First-principles data

formula; symmetry; method; remark; orientationally averaged effective hole mass (harmonic average) [mₑ]
trigonal Na6OTe2; P-3m1; TASK; -; 1.011
monoclinic Mg6TeS5; Pm; r2SCAN+D3(BJ); -; 0.604
rhombohedral Ca2BiBr; R-3m; DFT (r2SCAN); -; 0.402
triclinic NaHHfF6; P1; DFT-PBEsol; doubtful; 5.749